First-principles data

Crystal, Symmetry, System, Method, Remark, Result
SiGeC2, P-4m2, "(100) surface, 11.0 Å film, hydrogen-capped", HSE06@PBE, -, VBM depth below vacuum 5.24 eV
hexagonal WN2, P-6m2, -, RPBE, -, stiffness matrix element C44 222.4 GPa; polycrystalline Poisson's ratio ν (Hill average) 0.235; longitudinal sound velocity vl (polycrystalline) 7.346 km s⁻¹; transverse wave speed cT in a polycrystalline solid 4.324 km s⁻¹; Debye characteristic temperature from elastic data 667.0 K
NiAs-type NiBi, P6_3/mmc, "(11-20) face, slab thickness = 8.2 Å", PBEsol, -, E_vac − EF 4.37 eV
orthorhombic IrNiGaBi, Pmn2_1, "(100) face, slab thickness = 7.8 Å", PET-OMat-S (machine-learned potential), -, specific surface energy 0.80 J/m^2
Ti4Si3Ge, P2/m, "Ta substituting for Ti (site 1 of 2), 6.25% Ta", PBE, -, density of states within about 0.4 eV of the Fermi energy 0.574 states/eV per atom
trigonal Zn6S5Se, P3m1, "neutral Zn vacancy defect (VZn) (site 1 of 6), simulation box of 36 atoms", PBEsol, -, average outward movement of the atoms coordinating the defect site -0.068 angstrom; max. displacement of host atoms 0.105 angstrom
monoclinic SnPtS2Se2, Pm, "sheet, 1-layer", rev-vdW-DF2, -, calculated energy gap 0.92 eV
trigonal GaAl2Sb3, P3m1, "neutral Ga vacancy defect (VGa) (site 2 of 2), 36-atom supercell, elemental reference states", MACE-MPA-0 (machine-learned potential), -, E_form 1.62 eV
Sn2SSe, Pmc21, "sheet, 4 layers", rev-vdW-DF2, doubtful, conduction band minimum below the vacuum level 4.02 eV
W3MoSe4Te4, Pmm2, "Bi substituting for Te (next to 1 Mo and 2 W), 12.5% Bi", PBE+D3(BJ), -, lattice parameter a 3.374 angstrom; unit-cell parameter b 13.45 angstrom; c-axis lattice parameter 5.857 angstrom; ⟨d⟩ from the doped site to its 3 NNs 2.865 angstrom; change in average atomic volume 0.265 %
GeS, -, sheet, LDA, -, conduction band minimum below the vacuum level 3.64 eV
trigonal Ru3Co2NiAl6, P-3m1, "(10-10) face, slab thickness = 7.1 Å", PBEsol, -, ⟨dNN⟩ 2.458 angstrom; distance between the top and bottom atomic planes of the slab 5.969 angstrom; closest atom–atom distance 2.396 angstrom